RPBE predicts that Ge at the bcc Mo Σ11 (113)[1$\bar{1}$0] symmetric tilt boundary (Γ = 1/0.99 atoms/nm²) (remark: the same calculation in r2SCAN missed its lab check) has a minimum segregation energy over all sites, relative to a substitutional site in bulk Mo (negative if bound) of -1.02 eV.

RPBE predicts that Cr at the coincidence-site interface joining Mo(001) to TiN(001) (1 solute per 0.79 nm², 8:9 surface unit cell match, twist angle 45°, TiN strain -0.7% and -0.7%) (remark: not checked against measurements; an idealized interface, with no sites tried inside the TiN) has a minimum segregation energy over all sites, relative to a substitutional site in bulk Mo (negative if bound) of -0.77 eV.